Calculated properties

Crystal & Symmetry & Case & Functional & Softest optical mode frequency at q = 0 (negative if unstable) [cm^-1] \\
\hline
Sr$_{2}$CaO$_{3}$ & P$\bar{3}$m1 & +2.4% biaxial strain in the (0001) plane & PBEsol & 95.97 \\
MnFe & P4/mmm & +0.8% uniaxial strain along [001] & MACE-MPA-0 (machine-learned potential) & 79.27 \\
Al2NP & P3m1 & - & PBEsol & 145.6 \\
β-H$_{2}$CdO$_{2}$ & - & -2.4% biaxial strain in the (0001) plane & r2SCAN+D4 & 259.5 \\
YScTa$_{2}$O$_{8}$ & Cm & - & SevenNet-0 (machine-learned potential) & 70.67 \\
VTiC$_{2}$ & P$\bar{6}$m2 & - & r2SCAN & 324.1 \\
SbAl3P3As & Pmm2 & - & MACE-MPA-0 (machine-learned potential) & 44.71 \\
In$_{2}$AlP$_{2}$As & P3m1 & - & MACE-MPA-0+D3(BJ) (machine-learned potential) & 47.44 \\
TlAlSb$_{2}$ & P$\bar{4}$m2 & - & MACE-MPA-0+D3(BJ) (machine-learned potential) & 43.67 \\
LuPb$_{2}$SbO$_{6}$ & P4/mmm & - & CHGNet 0.3.0 (machine-learned potential) & -65.75 \\
GeSi$_{5}$ & Imm2 & +3% uniaxial strain along [001] & GFN1-xTB (tight binding) & 101.6 \\
ordered TiSi$_{0.5}$Ge$_{0.5}$ & C2/m & - & PBEsol & 41.32 \\